Within HSE, a Si vacancy neighboring interstitial F in 4H-carborundum (energetically preferred configuration in each charge state) (remark: the spin is unsure; its two charges lie on unlike sites or axes; not checked against measurements) is found to have a (-1/-2) charge transition level above the VBM at -1.5% hydrostatic volume change of 2.614 eV, a (-1/-2) charge transition level above the VBM at +1.5% hydrostatic volume change of 2.537 eV, a Fermi level above EV at which the stable charge state changes between -1 and -2, with -2% biaxial strain in the (001) plane of 2.472 eV, a Fermi level above EV at which the stable charge state changes between -1 and -2, with +2% biaxial strain in the (001) plane of 2.439 eV, a Fermi level above EV at which the stable charge state changes between -1 and -2, for the lowest-energy defect orientation at -1% strain under uniaxial stress along [100] of 2.530 eV and a Fermi level above EV at which the stable charge state changes between -1 and -2, for the lowest-energy defect orientation at +1% strain under uniaxial stress along [100] of 2.537 eV.
F on the O site neighboring In on the Hf site in monoclinic hafnium(IV) oxide (space group P2_1/c) (energetically preferred configuration in each charge state) was studied in HSE (remark: the supercell may bias an open shell's anisotropy; not checked against measurements), where its (+1/0) charge transition level above the VBM at -1.5% hydrostatic volume change equals 0.343 eV, its (+1/0) charge transition level above the VBM at +1.5% hydrostatic volume change equals 0.367 eV, its Fermi level above EV at which the stable charge state changes between +1 and 0, with -2% biaxial strain in the (001) plane equals 0.395 eV, its Fermi level above EV at which the stable charge state changes between +1 and 0, with +2% biaxial strain in the (001) plane equals 0.353 eV, its defect level E(+1/0) − Ev, uniaxially stressed along [100] to -1% strain equals 0.363 eV and its defect level E(+1/0) − Ev, uniaxially stressed along [100] to +1% strain equals 0.334 eV.
Ca on the La site neighboring interstitial H in rhombohedral lanthanum aluminium oxide (energetically preferred configuration in each charge state) was studied in HSE (remark: rough, as the host's stress is far from linear; the pair may not be bound; not checked against measurements), where its (0/-2) charge transition level above the VBM at -1.5% hydrostatic volume change equals 4.619 eV, its (0/-2) charge transition level above the VBM at +1.5% hydrostatic volume change equals 4.547 eV and its Fermi level above EV at which the stable charge state changes between 0 and -2, with +2% biaxial strain in the (001) plane equals 4.493 eV.
Within HSE, Ca on the Ga site neighboring Fe on the Ga site in wurtzite gallium mononitride (space group P6_3mc) (energetically preferred configuration in each charge state) (remark: not checked against measurements) is found to have a (+1/0) charge transition level above the VBM at -1.5% hydrostatic volume change of 0.065 eV, a (+1/0) charge transition level above the VBM at +1.5% hydrostatic volume change of 0.094 eV, a Fermi level above EV at which the stable charge state changes between +1 and 0, with -2% biaxial strain in the (001) plane of 0.004 eV, a Fermi level above EV at which the stable charge state changes between +1 and 0, with +2% biaxial strain in the (001) plane of 0.055 eV, a Fermi level above EV at which the stable charge state changes between +1 and 0, for the lowest-energy defect orientation at -1% strain under uniaxial stress along [100] of 0.030 eV and a Fermi level above EV at which the stable charge state changes between +1 and 0, for the lowest-energy defect orientation at +1% strain under uniaxial stress along [100] of 0.063 eV.
Within HSE, C on the N site neighboring C on the N site in beta-trisilicon tetranitride (space group P6_3/m) (energetically preferred configuration in each charge state) (remark: the pair may not be bound; its two charges lie on unlike sites or axes; not checked against measurements) is found to have a (0/-2) charge transition level above the VBM at -1.5% hydrostatic volume change of 3.437 eV, a (0/-2) charge transition level above the VBM at +1.5% hydrostatic volume change of 3.350 eV, a Fermi level above EV at which the stable charge state changes between 0 and -2, with -2% biaxial strain in the (001) plane of 3.221 eV, a Fermi level above EV at which the stable charge state changes between 0 and -2, with +2% biaxial strain in the (001) plane of 3.581 eV, a Fermi level above EV at which the stable charge state changes between 0 and -2, for the lowest-energy defect orientation at -1% strain under uniaxial stress along [100] of 3.308 eV and a Fermi level above EV at which the stable charge state changes between 0 and -2, for the lowest-energy defect orientation at +1% strain under uniaxial stress along [100] of 3.387 eV.
Within HSE, a substitutional Fe impurity in diamond (carbon) (energetically preferred configuration in each charge state) is found to have a (+1/0) charge transition level above the VBM at -1.5% hydrostatic volume change of 0.354 eV, a (+1/0) charge transition level above the VBM at +1.5% hydrostatic volume change of 0.371 eV, a defect level (+1/0) above Ev with -2% biaxial strain in the (001) plane, in the energetically preferred orientation of 0.288 eV, a defect level (+1/0) above Ev with +2% biaxial strain in the (001) plane, in the energetically preferred orientation of 0.175 eV, a Fermi level above EV at which the stable charge state changes between +1 and 0, for the lowest-energy defect orientation at -1% strain under uniaxial stress along [110] of 0.329 eV and a Fermi level above EV at which the stable charge state changes between +1 and 0, for the lowest-energy defect orientation at +1% strain under uniaxial stress along [110] of 0.315 eV.
Ga on the Al site neighboring Y on the Al site in α-aluminum(III) oxide (energetically preferred configuration in each charge state) was studied in HSE (remark: the supercell may bias an open shell's anisotropy; its two charges lie on unlike sites or axes; not checked against measurements), where its (+1/0) charge transition level above the VBM at -1.5% hydrostatic volume change equals 0.468 eV, its (+1/0) charge transition level above the VBM at +1.5% hydrostatic volume change equals 0.507 eV, its Fermi level above EV at which the stable charge state changes between +1 and 0, with -2% biaxial strain in the (001) plane equals 0.460 eV, its Fermi level above EV at which the stable charge state changes between +1 and 0, with +2% biaxial strain in the (001) plane equals 0.372 eV, its Fermi level above EV at which the stable charge state changes between +1 and 0, for the lowest-energy defect orientation at -1% strain under uniaxial stress along [100] equals 0.500 eV and its Fermi level above EV at which the stable charge state changes between +1 and 0, for the lowest-energy defect orientation at +1% strain under uniaxial stress along [100] equals 0.481 eV.
Within HSE, Zr on the Si site neighboring interstitial F in quartz (silicon(IV) oxide) (space group P3_221) (energetically preferred configuration in each charge state) (remark: the supercell may bias an open shell's anisotropy; not checked against measurements) is found to have a (0/-1) charge transition level above the VBM at -1.5% hydrostatic volume change of 1.859 eV, a Fermi level above EV at which the stable charge state changes between 0 and -1, with -2% biaxial strain in the (001) plane of 2.072 eV and a Fermi level above EV at which the stable charge state changes between 0 and -1, for the lowest-energy defect orientation at -1% strain under uniaxial stress along [100] of 1.854 eV.
Within HSE, Ge on the Ga site neighboring Zn on the Ga site in monoclinic gallium sesquioxide (energetically preferred configuration in each charge state) (remark: the supercell may bias an open shell's anisotropy; not checked against measurements) is found to have a (+1/0) charge transition level above the VBM at -1.5% hydrostatic volume change of 0.697 eV, a (+1/0) charge transition level above the VBM at +1.5% hydrostatic volume change of 0.752 eV, a Fermi level above EV at which the stable charge state changes between +1 and 0, with -2% biaxial strain in the (001) plane of 0.615 eV, a Fermi level above EV at which the stable charge state changes between +1 and 0, with +2% biaxial strain in the (001) plane of 0.768 eV, a defect level E(+1/0) − Ev, uniaxially stressed along [100] to -1% strain of 0.686 eV and a defect level E(+1/0) − Ev, uniaxially stressed along [100] to +1% strain of 0.763 eV.
Al on the Y site neighboring Ge on the Y site in cubic yttrium sesquioxide (space group Ia-3) (energetically preferred configuration in each charge state) was studied in HSE (remark: its two charges lie on unlike sites or axes; not checked against measurements), where its (+1/-1) charge transition level above the VBM at -1.5% hydrostatic volume change equals 3.751 eV, its (+1/-1) charge transition level above the VBM at +1.5% hydrostatic volume change equals 3.530 eV, its defect level (+1/-1) above Ev with -2% biaxial strain in the (001) plane, in the energetically preferred orientation equals 3.806 eV, its defect level (+1/-1) above Ev with +2% biaxial strain in the (001) plane, in the energetically preferred orientation equals 3.467 eV, its Fermi level above EV at which the stable charge state changes between +1 and -1, for the lowest-energy defect orientation at -1% strain under uniaxial stress along [110] equals 3.692 eV and its Fermi level above EV at which the stable charge state changes between +1 and -1, for the lowest-energy defect orientation at +1% strain under uniaxial stress along [110] equals 3.614 eV.
Within HSE, Ta on the Hf site neighboring an O vacancy in HfZrO4 (hafnium zirconate) (space group Pc) (atomically ordered alloy, global-minimum geometry for each charge state q) (remark: the supercell may bias an open shell's anisotropy; not checked against measurements) is found to have a (+1/0) charge transition level above the VBM at -1.5% hydrostatic volume change of 4.568 eV, a (+1/0) charge transition level above the VBM at +1.5% hydrostatic volume change of 4.515 eV, a Fermi level above EV at which the stable charge state changes between +1 and 0, with -2% biaxial strain in the (001) plane of 4.551 eV, a Fermi level above EV at which the stable charge state changes between +1 and 0, with +2% biaxial strain in the (001) plane of 4.538 eV, a defect level E(+1/0) − Ev, uniaxially stressed along [100] to -1% strain of 4.512 eV and a defect level E(+1/0) − Ev, uniaxially stressed along [100] to +1% strain of 4.563 eV.
Within HSE, Sc on the B site in cubic boron monoarsenide (energetically preferred configuration in each charge state) (remark: not checked against measurements) is found to have a (+1/0) charge transition level above the VBM at -1.5% hydrostatic volume change of 0.124 eV, a (+1/0) charge transition level above the VBM at +1.5% hydrostatic volume change of 0.169 eV, a Fermi level above EV at which the stable charge state changes between +1 and 0, for the lowest-energy defect orientation at -1% strain under uniaxial stress along [110] of 0.043 eV and a Fermi level above EV at which the stable charge state changes between +1 and 0, for the lowest-energy defect orientation at +1% strain under uniaxial stress along [110] of 0.082 eV.